Computed values

LDA run on SrPd2Si2, (100) film, about 8 Å thick, with Pt for the outermost Pd finished: E_vac − E_F = 4.06 eV